Simulation summary

| Compound | Space group | System | Method | Result |
|---|---|---|---|---|
| Au1 Hf2 Pd3 | P4mm | NM calculation | r²SCAN | calculated Eg 0.00 eV |
| CdBeS2 | I-42d | - | r²SCAN | mean atomic volume 19.1 Å3/atom |
| Rh1 Sn1 Ta1 | F-43m | - | strained cells' levels (r²SCAN, without spin-orbit coupling) | DP constant for holes 1.6 eV |
| B6 Cr2 V3 | Cmmm | (111)-oriented surface, NM calculation | PBEsol | vacuum work function 4.88 eV |
| epsilon-dititanium nitride | P42/mnm | - | r²SCAN, from the Fermi surface | mean plasma frequency 3.94 eV |
| B4 Cr2 Mn1 Mo3 | Pm | - | r²SCAN | mean atomic volume 10.2 Å3/atom |
| Ag1 Ga1 Mg1 Se3 | C222 | - | r²SCAN+rVV10 with the gap of HSE06, with independent particles | n_max at 1550 nm 2.53 |
| Zr3Hg | Pm-3n | (321) surface | r²SCAN | surface formation energy 1.90 J/m2 |
| HoS | Fm-3m | - | linear response in r²SCAN | electron-phonon interaction constant λ 0.71 |
| Sb2Se3 (antimony selenide) | P21/c | (010)-oriented surface | r²SCAN+rVV10 | surface formation energy 0.20 J/m2 |
| K2 Ni3 Se4 | Fddd | - | r²SCAN+rVV10 | bulk modulus B 31 GPa |
| Hg2 N1 O1 Ti4 | P-3m1 | - | r²SCAN | calculated Eg 0.00 eV |
| Ru1 Tm2 | I4/mcm | (100)-oriented surface | r²SCAN | vacuum work function 2.33 eV |
| Mg1 Rb2 Te2 | Ibam | - | r²SCAN | mean atomic volume 41.2 Å3/atom |
| La4 Na1 S5 | I4/m | - | r²SCAN+U | shear modulus 38 GPa; elastic modulus 97 GPa |
| As1 Nb3 Te3 | P63/m | - | r²SCAN, Reuss's bound at 300 K | Reuss bulk modulus KR at 300 K (r2SCAN) 66.4 GPa |